DFT results

When the ligand transfer F* + GaCl3 → Cl* + GaFCl2, which hands Cl to a top Mg atom (originally bonded to 5 F) on MgF2(110) slab (1.58 nm² surface cell) is calculated with ωB97M-V//r2SCAN+rVV10 (remark: not checked against measurements), the adsorption energy of the unreacted molecule (negative = exothermic) is -1.77 eV.
When a Ga atom (neighbours O at 1.86, 1.91, 1.98, 2.00 and 2.14 Å; nearest metal Ga at 2.81 Å; 3.72 Å from the defect) at an O vacancy (charge +2; the missing O was bonded to 1 In and 2 Ga; nearest metals Ga at 1.8 Å, In at 2.1 Å, Ga at 2.6 Å, Ga at 3.2 Å and In at 3.3 Å) in non-crystalline In-Ga oxide of metal composition In:Ga = 1:2 is calculated with LAK ΔSCF on r2SCAN geometries (remark: not checked against measurements; a learned potential made the glass; includes a lasting rearrangement of the glass; without the cell's charged background, about 0.2 eV higher per unit of positive charge), the Ga 2p binding energy relative to the average for gallium in the defect-free film is 0.77 eV.
When an O atom (bonded to 3 Ga; 3.31 Å from the defect) at an O vacancy holding one H (charge -1; as H on metal; the missing O was bonded to 2 Ga and 1 Zn; nearest metals Ga at 1.3 Å, Ga at 1.7 Å, Zn at 2.1 Å, Ga at 3.0 Å and Ga at 3.5 Å) in amorphous multicomponent oxide with In, Ga and Zn cations in a mole ratio of 1:4:1 is calculated with HSE06 on r2SCAN geometries (remark: such values missed their lab check; a learned potential made the glass; metals trap two of the electrons, and in HSE06 such forms are almost never as stable as charge +1), the NQCC C_Q for ¹⁷O is 6.07 MHz.
When the N_{O}–S_{O} complex in ZnO (charge +2, spin 1/2, about C1 symmetry, nucleus: Zn with 3 O at 1.92 to 1.95 Å and 1 S at 2.33 Å, 3.24 Å from the atom with the most spin) is calculated with r2SCAN on HSE06 geometries, the CQ(⁶⁷Zn) is 25.9 MHz and the spin density integrated over the atom's Voronoi cell is 0.006 electrons.
We ran r2SCAN ΔSCF on the Be_{B}–Si_{B} complex in h-BN (at the measured lattice, charge 0, atom: Be with 3 N at 1.54 to 1.56 Å, part of the defect) (remark: such values missed their lab check, which had only other elements) and found that its ΔEB(Be 1s) relative to Be_B (q = -1) is 1.20 eV.
When C trapped at a vacancy of B in HfB2 in P6/mmm is calculated with r2SCAN+rVV10 on rescaled r2SCAN geometries (remark: not checked against measurements), the log₁₀(N_vac/N_host) for a trapped C fraction of 0.5 at T = 100 °C is -85.2, the log₁₀(N_vac/N_host) for a trapped C fraction of 0.5 at T = 400 °C is -47.3 and the log₁₀(N_vac/N_host) for a trapped C fraction of 0.5 at T = 800 °C is -29.8.
We ran LDA on polar orthorhombic Hf0.25Zr0.75O2 (space group 29) with cation-site La at 12.5% and compensating O vacancies on 3.12% of the O sublattice (fully relaxed, single Zr21Hf7La4O62 SQS) (remark: not checked against measurements; the polar phase is strongly distorted) and found that its theoretical band gap (counting any defect levels) is 3.5 eV.
When Sc_{Be} in wurtzite BeO in P6_3mc, No. 186 is calculated with DD-RSH-CAM (remark: this method missed its lab check on levels), the ZPL for capture of a valence-band hole (initial charge state 0) is 8.25 eV, the lattice relaxation energy for hole capture by the 0 charge state is 1.19 eV, the mean phonon energy Eph for capture of a hole by the 0 charge state is 106 meV, the S (Huang–Rhys, lower bound) for h⁺ capture at q = 0 is 11.2, the crossing-point barrier for nonradiative multiphonon hole capture by the center in charge state 0 is 10.41 eV and the PL peak position for radiative hole capture by the 0 charge state is 7.05 eV.